{"compound": "Pd", "space_group": "Fm-3m, no. 225", "method": "revTPSS", "Pd spin magnetic moment m_s [μ_B]": 0.33}